Calculated properties

transition-state theory on r2SCAN+rVV10 (no better than guessing on published processes) predicts that the initial uptake of MoCl5 after the inhibitor CF3COOH (100 Pa; a layer with a one-molecule gap in each cell wherever it stays) on TiN(100) (bare) versus OH-terminated a-SiO$_{2}$ at 4.1 per nm² (precursor at 10 Pa) (remark: this method missed its lab check on sticking probabilities; first steps on ideal surfaces, not a film's selectivity; one patch of a glass that a learned potential made; the limits are for a further step that takes 1 s or no time; the slab has a lower form; this approach missed its lab check on selectivity; uptake on TiN(100) is rough) has a lower limit of the base-10 logarithm of the rate of uptake on TiN(100) relative to that on SiO$_{2}$ at 250 °C of -1.9 and an upper bound of the log10 uptake-rate ratio of TiN(100) to SiO$_{2}$ at 250 °C of 1.0.